Computed values

Al(N(CH₃)₂)3* → Al(N(CH₃)₂)2* + N(CH₃)₂* on Al/Ni-terminated NiAl(110) with 3.7 PF₃ nm⁻² preadsorbed, 1.64 nm² of surface per periodic cell; harmonic transition-state theory on rev-vdW-DF2 (remark: this method missed its lab check on clean surfaces' barriers; the layer rearranges into a higher form than its reference, and a lower one may exist; may be too fast, as any rise to the separated fragments isn't counted); log10(kf/s⁻¹) at 200 °C 3.9; log10(kf/s⁻¹) at 300 °C 5.5; log10(kf/s⁻¹) at 400 °C 6.6
reaction Ru(CH2CHCHCH2)(PhEt)* + O* → Ru(PhEt)* + CH2CHCHCH2O* on Ru(0001) precovered with 7.5 O per nm², 1.59 nm² cell, PhEt: ethylbenzene; harmonic transition-state theory on optB88-vdW//rev-vdW-DF2 (remark: the same calculation in rev-vdW-DF2 missed its lab check on clean surfaces' barriers; an adsorbate's ring lies on the surface, and has nearly left its metal; an adsorbed state may be short-lived; the barrier may be far too high, as the path may not begin at the reactant's lowest pose; only an estimate, as no saddle converged; may be too fast, as any rise to the separated fragments isn't counted); log10 of the forward rate constant in site⁻¹ s⁻¹ at 200 °C and unit coverages -8.1; log10 of the forward rate constant in site⁻¹ s⁻¹ at 300 °C and unit coverages -4.2; log10 of the forward rate constant in site⁻¹ s⁻¹ at 400 °C and unit coverages -1.5
the reaction CH3CH2OH* → CH3CH2O* + H* on Mo(110) precovered with 8.9 Cl per nm², 1.12 nm² cell; harmonic transition-state theory on RPBE//rev-vdW-DF2 (remark: the reactant is unbound in this method, so this means little); log10(kf/s⁻¹) at 200 °C -6.0; log10(kf/s⁻¹) at 300 °C -3.1; log10(kf/s⁻¹) at 400 °C -1.1
reaction Pt(CH3)2(CO)2* → Pt(CH3)(CO)2* + CH3* on Si-terminated PtSi(011) (axes b < a < c) precovered with 5.7 I per nm², 1.58 nm² of surface per periodic cell; harmonic transition-state theory on rev-vdW-DF2 (remark: this method missed its lab check on clean surfaces' barriers; the surface itself rearranges; the layer rearranges into a higher form than its reference, and a lower one may exist; may be too fast, as any rise to the separated fragments isn't counted); log10(kf/s⁻¹) at 200 °C -6.6; log10(kf/s⁻¹) at 300 °C -3.5; log10(kf/s⁻¹) at 400 °C -1.3; log10 of the reactive uptake coefficient at 300 °C, excluding site blocking by the layer -17.3
CoCl₂* dissociation to CoCl* and Cl* on the Al/Co-terminated CoAl(110) surface at a preadsorbed Al coverage of 14.3 nm⁻², 0.91 nm² of surface per periodic cell; harmonic transition-state theory on r²SCAN+rVV10//rev-vdW-DF2 (remark: the same calculation in rev-vdW-DF2 missed its lab check on clean surfaces' barriers; an adsorbed state may be short-lived; it may split as it lands; the slab's lower magnetic state isn't used; may be off by tenths of an eV, from the treatment of spin); log10(kf/s⁻¹) at 200 °C 7.7; log10(kf/s⁻¹) at 300 °C 8.6; log10(kf/s⁻¹) at 400 °C 9.2
CHC(O)CHCO* + O* -> CC(O)CHCO* + OH* on Rh (100); harmonic transition-state theory on rev-vdW-DF2 (remark: this method missed its lab check on barriers); log10 of the forward rate constant in site⁻¹ s⁻¹ at 200 °C and unit coverages 3.3; log10 of the forward rate constant in site⁻¹ s⁻¹ at 300 °C and unit coverages 5.0; log10 of the forward rate constant in site⁻¹ s⁻¹ at 400 °C and unit coverages 6.1; log10 of the reverse reaction rate per site in s⁻¹ at unit coverages and 300 °C 4.5
dissociation of adsorbed CH₃CHCHC into adsorbed CH₂CHCHC and H on Pt(111); harmonic transition-state theory on r²SCAN+rVV10//rev-vdW-DF2 (remark: the same calculation in rev-vdW-DF2 missed its lab check on barriers; the barrier may be too low, as DFT didn't follow the whole path); log10(kf/s⁻¹) at 200 °C 5.8; log10(kf/s⁻¹) at 300 °C 7.1; log10(kf/s⁻¹) at 400 °C 8.0; log10 of the reverse reaction rate per site in s⁻¹ at unit coverages and 300 °C 4.4
the reaction SiH2Cl2* → SiHCl2* + H* on Si-terminated CoSi2(111) precovered with 0.7 iPr-dad per nm², 1.49 nm² cell, iPr-dad: 1,4-diisopropyl-1,4-diazabutadiene; harmonic transition-state theory on rev-vdW-DF2 (remark: this method missed its lab check on clean surfaces' barriers; the saddle is mainly another motion than the bond's breaking); log10(kf/s⁻¹) at 200 °C 8.4; log10(kf/s⁻¹) at 300 °C 9.0; log10(kf/s⁻¹) at 400 °C 9.5; log10 of the reverse reaction rate per site in s⁻¹ at unit coverages and 300 °C -0.6; log10 of the reactive uptake coefficient at 300 °C, excluding site blocking by the layer -3.1
decomposition SiFCH₃* → CH₃* + SiF* on MoSi₂(110) (tetragonal, Mo/Si-terminated); harmonic transition-state theory on RPBE//rev-vdW-DF2; log10(kf/s⁻¹) at 200 °C 2.9; log10(kf/s⁻¹) at 300 °C 4.4; log10(kf/s⁻¹) at 400 °C 5.6; log10 of the reverse reaction rate per site in s⁻¹ at unit coverages and 300 °C 10.1
loss of one I atom from adsorbed CH₃CH₂I to the Ir(111) surface, leaving C₂H₅* and I*, at a fluorine precoverage of 11.6 atoms per nm², 1.03 nm² of surface per periodic cell; harmonic transition-state theory on r²SCAN+rVV10//rev-vdW-DF2 (remark: the same calculation in rev-vdW-DF2 missed its lab check on clean surfaces' barriers); log10(kf/s⁻¹) at 200 °C 9.3; log10(kf/s⁻¹) at 300 °C 10.0; log10(kf/s⁻¹) at 400 °C 10.5; log10 of the reverse reaction rate per site in s⁻¹ at unit coverages and 300 °C -1.6
reaction Al(CH₃)₃F* → Al(CH₃)₃* + F* on Al-terminated D023-ZrAl₃(110); harmonic transition-state theory on RPBE//rev-vdW-DF2; log10(kf/s⁻¹) at 200 °C -1.0; log10(kf/s⁻¹) at 300 °C 1.3; log10(kf/s⁻¹) at 400 °C 3.0; log10 of the reverse reaction rate per site in s⁻¹ at unit coverages and 300 °C 1.0
the reaction CH2C(CH2)NH* → CH2C(CH2)N* + H* on Al/Cu-terminated η2-CuAl(001) (axes b < c < a); harmonic transition-state theory on r²SCAN+rVV10//rev-vdW-DF2 (remark: the same calculation in rev-vdW-DF2 missed its lab check on barriers); log10(kf/s⁻¹) at 200 °C -4.0; log10(kf/s⁻¹) at 300 °C -0.9; log10(kf/s⁻¹) at 400 °C 1.2; log10 of the reverse reaction rate per site in s⁻¹ at unit coverages and 300 °C 1.8
reaction Sc(acac)3* → Sc(CH3C(O)CHC(CH2)O)(acac)2* + H* on Sc/Si-terminated ScSi(010) (axes c < a < b), acac: acetylacetonate; harmonic transition-state theory on RPBE//rev-vdW-DF2; log10(kf/s⁻¹) at 200 °C 5.3; log10(kf/s⁻¹) at 300 °C 6.7; log10(kf/s⁻¹) at 400 °C 7.7; log10 of the reverse reaction rate per site in s⁻¹ at unit coverages and 300 °C 3.2; log10 of the reaction probability per gas-surface collision at 300 °C 0.0
the reaction CpH* → cyclo[CCH2CHCHCH]* + H* on Hf/N-terminated HfN(100); harmonic transition-state theory on r²SCAN+rVV10//rev-vdW-DF2 (remark: the same calculation in rev-vdW-DF2 missed its lab check on barriers); log10(kf/s⁻¹) at 200 °C -4.0; log10(kf/s⁻¹) at 300 °C -0.8; log10(kf/s⁻¹) at 400 °C 1.5; log10 of the reverse reaction rate per site in s⁻¹ at unit coverages and 300 °C 2.4; log10 of the reaction probability per gas-surface collision at 300 °C 0.0
reaction Al(N(CH3)2)3* → Al(N(CH3)2)2* + N(CH3)2* on Al-terminated RuAl(100) precovered with 1.9 chd per nm², 1.61 nm² cell, chd: 1,3-cyclohexadiene; harmonic transition-state theory on r²SCAN+rVV10//rev-vdW-DF2 (remark: the same calculation in rev-vdW-DF2 missed its lab check on clean surfaces' barriers; the layer rearranges into a higher form than its reference, and a lower one may exist; may be too fast, as any rise to the separated fragments isn't counted); log10(kf/s⁻¹) at 200 °C 4.6; log10(kf/s⁻¹) at 300 °C 6.1; log10(kf/s⁻¹) at 400 °C 7.1; log10 of the reactive uptake coefficient at 300 °C, excluding site blocking by the layer -3.6
reaction AlH(acac)* → Al(acac)* + H* on Al-terminated Ni2Al3(10-11), acac: acetylacetonate; harmonic transition-state theory on optB88-vdW//rev-vdW-DF2 (remark: the same calculation in rev-vdW-DF2 missed its lab check on barriers; an earlier saddle may be higher); log10(kf/s⁻¹) at 200 °C 7.6; log10(kf/s⁻¹) at 300 °C 8.6; log10(kf/s⁻¹) at 400 °C 9.3; log10 of the reverse reaction rate per site in s⁻¹ at unit coverages and 300 °C 10.3
the reaction SiHCl3* → SiCl3* + H* on Si-terminated tetragonal WSi2(112) precovered with 14.5 Si per nm², 1.24 nm² cell; harmonic transition-state theory on optB88-vdW//rev-vdW-DF2 (remark: the same calculation in rev-vdW-DF2 missed its lab check on clean surfaces' barriers; an adsorbed state may be short-lived; the search may have missed a lower arrangement of the layer); log10(kf/s⁻¹) at 200 °C 7.6; log10(kf/s⁻¹) at 300 °C 8.4; log10(kf/s⁻¹) at 400 °C 9.0
the reaction SiCl3F* → SiCl3* + F* on Si/Ti-terminated C54-TiSi2(131) (axes a < b < c); harmonic transition-state theory on r²SCAN+rVV10//rev-vdW-DF2 (remark: the same calculation in rev-vdW-DF2 missed its lab check on barriers; the path may rise further; only an estimate, as no saddle converged; further bonds break past the saddle); log10(kf/s⁻¹) at 200 °C 10.9; log10(kf/s⁻¹) at 300 °C 11.1; log10(kf/s⁻¹) at 400 °C 11.3; log10 of the reverse reaction rate per site in s⁻¹ at unit coverages and 300 °C -5.9; log10 of the reaction probability per gas-surface collision at 300 °C 0.0
reaction Cu(hfac)(cod)* → Cu(cyclo[CCH2CH2CHCHCH2CH2CH])(hfac)* + H* on Al-terminated θ-CuAl2(001) precovered with 13.7 H per nm², 1.83 nm² cell, cod: 1,5-cyclooctadiene, hfac: hexafluoroacetylacetonate; harmonic transition-state theory on r²SCAN+rVV10//rev-vdW-DF2 (remark: the same calculation in rev-vdW-DF2 missed its lab check on clean surfaces' barriers; the surface itself rearranges; the layer rearranges into a higher form than its reference, and a lower one may exist; an adsorbed state may be short-lived; it may split as it lands; the barrier may be too high, as the path starts above the reactants' lowest state; may include a further rebuilding of the surface; a lower path, on which other bonds change too, may exist; may be too fast, as any rise to the separated fragments isn't counted); log10(kf/s⁻¹) at 200 °C -19.3; log10(kf/s⁻¹) at 300 °C -13.7; log10(kf/s⁻¹) at 400 °C -9.8
SiH₃Cl* dissociation into SiH₂Cl* and H* on Si-terminated Mo₃Si(110) with 7.4 preadsorbed Br atoms per nm², 1.35 nm² of surface per periodic cell; harmonic transition-state theory on r²SCAN+rVV10//rev-vdW-DF2 (remark: the same calculation in rev-vdW-DF2 missed its lab check on clean surfaces' barriers; the layer rearranges into a higher form than its reference, and a lower one may exist); log10(kf/s⁻¹) at 200 °C 2.3; log10(kf/s⁻¹) at 300 °C 3.8; log10(kf/s⁻¹) at 400 °C 4.9; log10 of the reverse reaction rate per site in s⁻¹ at unit coverages and 300 °C 8.7; log10 of the reactive uptake coefficient at 300 °C, excluding site blocking by the layer -8.9
the reaction SiH2I2* → SiHI2* + H* on Si-terminated NbSi2(10-12) precovered with 5.2 I per nm², 1.53 nm² cell; harmonic transition-state theory on RPBE//rev-vdW-DF2 (remark: the surface itself rearranges; the reactant is unbound in this method, so this means little); log10(kf/s⁻¹) at 200 °C 2.5; log10(kf/s⁻¹) at 300 °C 4.2; log10(kf/s⁻¹) at 400 °C 5.4
the reaction Ni(Me-amd)2* → Ni(Me-amd)* + Me-amd* on Ni/Si-terminated NiSi(111) precovered with 2.6 H per nm², 1.54 nm² cell, Me-amd: N,N'-dimethylacetamidinate; harmonic transition-state theory on r²SCAN+rVV10//rev-vdW-DF2 (remark: the same calculation in rev-vdW-DF2 missed its lab check on clean surfaces' barriers; the saddle has no imaginary mode on a rigid slab; may be too fast, as any rise to the separated fragments isn't counted); log10(kf/s⁻¹) at 200 °C 8.8; log10(kf/s⁻¹) at 300 °C 9.5; log10(kf/s⁻¹) at 400 °C 10.0; log10 of the reactive uptake coefficient at 300 °C, excluding site blocking by the layer 0.0
reaction Ti(N(CH3)2)2(NH2)Cl* + H* → Ti(N(CH3)2)2(NH2)* + HCl* on N/Ti-terminated TiN(100); harmonic transition-state theory on rev-vdW-DF2 (remark: this method missed its lab check on barriers; the saddle is only one stage's, and another may be higher; freeing the products takes more than this barrier; DFT didn't follow the whole path; a reactant or product has no intact minimum); log10 of the forward rate constant in site⁻¹ s⁻¹ at 200 °C and unit coverages -10.4; log10 of the forward rate constant in site⁻¹ s⁻¹ at 300 °C and unit coverages -6.1; log10 of the forward rate constant in site⁻¹ s⁻¹ at 400 °C and unit coverages -3.0
CH₂NH* → CH₂N* + H* on Si/Ti-terminated Ti₅Si₃(0001); harmonic transition-state theory on r²SCAN+rVV10//rev-vdW-DF2 (remark: the same calculation in rev-vdW-DF2 missed its lab check on barriers; run without spin, with rev-vdW-DF2's change with spin added; the program warned about an electronic state); log10(kf/s⁻¹) at 200 °C 8.6; log10(kf/s⁻¹) at 300 °C 9.5; log10(kf/s⁻¹) at 400 °C 10.1; log10 of the reverse reaction rate per site in s⁻¹ at unit coverages and 300 °C -6.4; log10 of the reaction probability per gas-surface collision at 300 °C 0.0